Computed values

[HSE06] InSc6N7 [I4/mmm, #139], C_N center (site 3 of 4), 14.3% C doping (remark: doubtful: the moment doesn't fit the electron count, so bands are partly filled on this k-mesh): computed gap between filled and empty levels = 0.000 eV, net spin moment of the cell = 0.750 μB, largest spin moment on one atom = 0.394 μB
[r2SCAN] Sn2In2RuMn [P42_12, #90]: net moment = 0.57 μB/atom